With rev-vdW-DF2, we obtain for the reaction NH3* → NH2* + H* on Ir(111) precovered with 7.8 CO per nm² (1.03 nm² cell) (remark: not checked against measurements; the layer rearranges into a higher form than its reference, and a lower one may exist) a reaction energy (each species adsorbed separately) of 0.38 eV.

With rev-vdW-DF2, we obtain for the reaction Hf(CH3)Cp2* → Hf(CH3)(Cp)* + (Cp)* on Hf/N-terminated HfN(100) (remark: this method puts whole depositions too far uphill) a reaction energy (each species adsorbed separately) of -0.70 eV.

Calculations on the decomposition of adsorbed RhF to Rh and F adatoms on Rh(111) precovered with 11.9 × 10¹⁴ Zn atoms/cm² (slab area 1.01 × 10⁻¹⁴ cm² per cell) with r²SCAN+rVV10//rev-vdW-DF2 (remark: this method puts whole depositions too far uphill; the surface itself rearranges; the layer rearranges into a higher form than its reference, and a lower one may exist; the slab's lower magnetic state isn't used) yield a reaction energy (each species adsorbed separately) of 0.07 eV.